rock-salt PbSe in Fm-3m
functional: rev-vdW-DF2
ΔE relative to Pm-3m: -205.2 meV/atom

TaKO3 in No. 38
functional: DFT (PBE)
lattice constant a: 4.026 Å
cell length b: 5.704 Å
unit-cell edge length c: 5.706 Å
volumetric mass density: 6.795 g/cm3
experimental value: TaKO3 (perovskite, Pm-3m): density 6.97 g/cm³

NbCrTe4 in No. 10
functional: rev-vdW-DF2
total magnetic moment per atom: 0.4 μ_B/atom

NaKGeF6 in No. 216
functional: DFT (PBEsol)
K0: 36 GPa

SnHfSeS3, two-dimensional structure, uniaxial ΔL/L0 = +1.6% along the in-plane direction orthogonal to a shortest lattice vector
functional: r2SCAN meta-GGA
E_vac − E_VBM: 6.8 eV

InBN2 in No. 156
functional: HSE06@PBE
calculated minimum direct band gap: 1.893 eV

Sn5Ge3 in No. 8, uniaxial strain ∥ [010]: +3%
functional: rSCAN
average DOS within approximately ±0.2 eV of the Fermi level: 0.061 states/eV per atom

GaInSe3 in No. 194
functional: SevenNet-0 (machine-learned potential)
single-crystal elastic constant C44: 20.68 GPa